| Crystal | Space group | System | Functional | Cell volume per atom [Å³/atom] |
|---|---|---|---|---|
| Ti2SiGe3 | C2 | +1% uniaxial strain along [001] | PET-MAD-S 1.6 (machine-learned potential) | 15.4 |
| Cs2FeCoF6 | P-3m1 | - | PBE+U | 19.2 |